| crystal | space group | theory | remark | result | expt. |
|---|---|---|---|---|---|
| Mg₂Rh₅AlB₂ | P4/mbm, no. 127 | r²SCAN | - | bulk modulus B0 197 GPa | - |
| monolayer GaTe contacted by RuO₂(110) | - | r2SCAN+rVV10 | - | work of separation without relaxation 0.422 J m⁻²; interface distance d 2.36 Å; contact work function 5.47 eV; vacuum level with the sheet relative to that without it -0.573 eV | - |
| cubic ScPd₃(110)/trigonal SrMg₂As₂(0001) | - | r2SCAN+rVV10 | - | d_min (film–substrate) 2.50 Å; dipole-induced potential shift at the interface 1.06 eV | - |
| TiN on InGaAs2(110) | - | r²SCAN | - | interface energy E_int 1.82 J m⁻² | - |
| cubic VN(100)/cubic Cs₂PbCl₆(100) | - | r2SCAN+rVV10 | - | d_min (film–substrate) 2.36 Å; dipole-induced potential shift at the interface -1.13 eV | - |
| fcc Al(110)/orthorhombic Ca₃GeO(121) | - | r2SCAN+rVV10 | this method failed a lab check: work of separation | work of separation 1.10 J m⁻² | - |
| junction between Ge and Si, pseudomorphic on Ge(110) | - | HSE06 + spin-orbit coupling | - | CBM of Si relative to Ge -0.447 eV; VBM of Ge relative to Si 0.576 eV; calculated band gap Eg of Ge 0.716 eV; calculated band gap Eg of Si 0.845 eV | the interface of Si with Ge: conduction band offset 0.12 eV (Si's edge is the higher, 298 K, n-n heterojunction, Ge grown on cleaved Si, capacitance-voltage), valence band offset 0.17 eV (Ge's edge is the higher, Si overlayer on f substrate, photoemission) |
| tetragonal Ba₂ZrO₄(110)/tetragonal CuInSe₂(101) heterojunction | - | r2SCAN+rVV10 with HSE06 band edges | - | VBM of Ba₂ZrO₄ relative to CuInSe₂ -1.95 eV; CBM of Ba₂ZrO₄ relative to CuInSe₂ 1.92 eV | - |
| hexagonal InGaO₃(101̄2)/tetragonal AgGaSe₂(110) heterojunction, fit 2 | - | r2SCAN+rVV10 with HSE06 band edges | - | VBM of InGaO₃ relative to AgGaSe₂ -2.54 eV; CBM of InGaO₃ relative to AgGaSe₂ -0.627 eV | - |
| SnO(001)/Cu(111) interface | - | r2SCAN+rVV10 | this method failed a lab check: a work of adhesion's change between two substrates | work of separation 1.35 J m⁻²; min(W_sep, 2γ_metal) 1.35 J m⁻²; contact angle (CA) 106 degrees | - |
| Fm-3m ThO2(110) on R-3m SrCN2(01-12) | - | r2SCAN+rVV10 | - | work of separation 1.60 J m⁻²; d_min (film–substrate) 2.60 Å; dipole-induced potential shift at the interface -0.937 eV | - |
| SiO₂(100) [P4₁2₁2]/orthorhombic BaMgF₄(010) heterojunction | - | r2SCAN+rVV10 with HSE06 band edges | - | VBM of SiO₂ relative to BaMgF₄ 0.0556 eV; CBM of SiO₂ relative to BaMgF₄ -1.85 eV | - |